Simulation summary

Formula	Symmetry	Theory	Result
Fr3Ag2F9	No. 164	DFT (r2SCAN)	electric field gradient Vzz at Ag 0.40 ×10²¹ V/m²; EFG asymmetry parameter η at the Ag site 0.00
Ba3SeS2	No. 15	r2SCAN+rVV10	electric field gradient Vzz at Se 0.63 ×10²¹ V/m²; EFG asymmetry parameter η at the Se site 0.23
Mn3Co4Ga	No. 139	DFT (r2SCAN)	electric field gradient Vzz at Co 0.56 ×10²¹ V/m²; EFG asymmetry parameter η at the Co site 0.25; Co quadrupolar coupling magnitude 5.67 MHz; highest nuclear quadrupole resonance frequency of cobalt 1.21 MHz; electric field gradient Vzz at Ga 0.15 ×10²¹ V/m²; EFG asymmetry parameter η at the Ga site 0.00
CrP3O9	P21/c	r2SCAN+U	electric field gradient Vzz at Cr -0.37 ×10²¹ V/m²; EFG asymmetry parameter η at the Cr site 0.30; Cr quadrupolar coupling magnitude 1.33 MHz; highest nuclear quadrupole resonance frequency of chromium 0.678 MHz
SrNi3Ge2	No. 194	DFT (r2SCAN)	electric field gradient Vzz at Sr -3.91 ×10²¹ V/m²; EFG asymmetry parameter η at the Sr site 0.00; Sr quadrupolar coupling magnitude 28.8 MHz; highest nuclear quadrupole resonance frequency of strontium 4.80 MHz; electric field gradient Vzz at Ge 1.73 ×10²¹ V/m²; EFG asymmetry parameter η at the Ge site 0.00
Y5Se5S2	No. 12	r2SCAN+rVV10	electric field gradient Vzz at S -1.68 ×10²¹ V/m²; EFG asymmetry parameter η at the S site 0.39; S quadrupolar coupling magnitude 2.82 MHz; highest nuclear quadrupole resonance frequency of sulfur 1.44 MHz
TlHgAsS3	No. 64	r2SCAN+rVV10	electric field gradient Vzz at Tl 10.9 ×10²¹ V/m²; EFG asymmetry parameter η at the Tl site 0.81; electric field gradient Vzz at As -19.0 ×10²¹ V/m²; EFG asymmetry parameter η at the As site 0.09; As quadrupolar coupling magnitude 143 MHz; highest nuclear quadrupole resonance frequency of arsenic 71.7 MHz
CH3N2ORb	No. 61	r2SCAN+rVV10	electric field gradient Vzz at O 12.4 ×10²¹ V/m²; EFG asymmetry parameter η at the O site 0.90; O quadrupolar coupling magnitude 7.65 MHz; highest nuclear quadrupole resonance frequency of oxygen 2.06 MHz